RPBE on r²SCAN geometries gives Fe_{i} migration in cubic ZrN (Fm-3m) (remark: not checked against measurements) an Em (3D) of 0.14 eV and a transition-state solution energy of Fe, highest saddle, vs. elemental bulk Fe of 6.42 eV. DFT-r2SCAN gives Y on Zr's site in amorphous Ni50Zr50 (mean over sites) (remark: a learned potential made the glass) a Bader charge of Y of 1.37 e, a Bader region volume of the Y atom of 15.2 Å3, a local moment on the Y atom of 0 μB and a first-neighbour distance of the Y atom of 2.66 Å. PBEsol ΔSCF on r²SCAN+rVV10 geometries gives a C atom (bonded to 3 H and N; one of 6 alike) of intact adsorbed HfCp(NMe2)3 on hydroxylated monoclinic HfO2(-111), with 2.3 terminal OH and 2.3 bridging OH per nm² (coverage 0.76 per nm²) (remark: not checked against measurements) a carbon 1s binding energy relative to that of C bonded to 3 H and one N in cyclopentadienyl tris(dimethylamino)hafnium vapour of -0.29 eV. HISS gives F interstitial in an amorphous In-Ga mixed oxide (In:Ga = 3:1 by moles of metal) (remark: a learned potential made the glass; not checked against measurements; a lower hop is often missed; one hop doesn't show how mobile it is) a standard deviation over sites of the lowest single-hop barrier for F migration, charge -1 of 0.49 eV. r²SCAN+rVV10 gives a free-standing (111) film of 5 cation layers cut from polar orthorhombic (Pca21) ZrO2 (polar axis c, with 4 H2O taken up on each face per 46 Å² cell) (remark: not checked against measurements; some molecules are loosely bound and turn easily; sensitive to the arrangement of H) a vacuum level difference between the polar faces (positive minus negative) of -1.24 eV and a change in ionization potential relative to the bare film (from the bulk VBM, averaged over both surfaces) of -1.63 eV. r²SCAN+rVV10 predicts that the reaction In-O + NH3 → In-NH2 + H-O of one molecule with one In-O bond in amorphous phase of InGaZnO4 (mean over 3 typical bonds) (remark: barely checked against measurements; a learned potential made the glass; probably about 0.2 eV too low, to judge by coupled cluster on molecules; the search is unsure in glasses with a metal; at some sites the attacked bond doesn't fully break) has an E(TS) − E(free molecule) − E(empty glass) of 2.08 eV. HSE06 on r²SCAN geometries predicts that an H atom (neighbours Ga at 1.74 Å (which has 4 O), In at 1.95 Å (5 O), In at 2.45 Å (5 O); nearest O at 2.33 and 2.41 Å) at interstitial H (charge -1; as H on metal; nearest metals Ga at 1.7 Å, In at 1.9 Å, In at 2.4 Å, Ga at 2.9 Å and Ga at 3.4 Å) in non-crystalline In-Ga oxide of metal composition In:Ga = 1:2 (remark: such values missed their lab check, which had only other elements; a learned potential made the glass; usually not the lowest form at this charge) has a NQCC C_Q for ²H of -0.041 MHz and an electric field gradient asymmetry parameter of 0.58. harmonic transition-state theory on rev-vdW-DF2 predicts that the reaction IrCp(CO)2* → Ir(CO)2* + (Cp)* on Ir(100) (remark: this method missed its lab check on barriers; an adsorbate's ring lies on the surface, and has nearly left its metal; it probably has a faster way to split) has a log10 kf(200 °C) in s⁻¹ of 5.5, a log10 kf(300 °C) in s⁻¹ of 6.8 and a log10 kf(400 °C) in s⁻¹ of 7.8. DFT-r2SCAN predicts that Be on In's site at the In core of the perfect 60° dislocation in cubic InP (F-43m) (Burgers vector 1/2⟨110⟩, line along ⟨110⟩, glide plane (111), core structure: glide set, with a 5/7 ring and a single period, one defect per 16.7 Å of line) has a d_min(Be–X) in bulk, X = any neighboring atom, charge state -1 of 2.26 Å and a net charge on the beryllium atom from Löwdin population analysis, for the bulk defect with total charge -1 of 1.37 e. r²SCAN on HSE06 geometries gives a defect pair of B on the Mg site and Sc on the Mg site in B1 MgO (charge +1, spin 1/2, about Cs symmetry, nucleus: O with 1 B at 1.53 Å and 5 Mg at 2.09 to 2.40 Å, 1.53 Å from the atom with the most spin, mean of 2 alike) a nuclear quadrupole coupling constant of ¹⁷O of -4.26 MHz and a spin density integrated over the atom's Voronoi cell of 0.041 electrons. DFT-r2SCAN predicts that orthorhombic MgZnO2 (Pmc2₁) doped with In at 3.12% of the Zn sites, i.e. 6.6×10²⁰ In per cm³ (ordered alloy, periodic array of neutral dopants, at the undoped r2SCAN lattice, no spin-orbit coupling) (remark: the same calculation in HSE06 missed its lab check) has a calculated change in Eg with doping (host-like valence edge to host-like conduction edge) of -0.124 eV. one-shot HSE06 on r²SCAN+rVV10 orbitals and geometries predicts that a free-standing (100) film of 7 cation layers cut from rock salt (Fm-3m) MgO (3×3 cell, bare, doped with 1 Sr for Mg per 79 Å² cell, dopants in the middle layers) (remark: not checked against measurements; the k-mesh can miss a band edge) has an IP (average of both sides) of 6.25 eV, a χ (mean of both faces) of 1.16 eV and a calculated band-gap energy (counting any surface states) of 5.09 eV.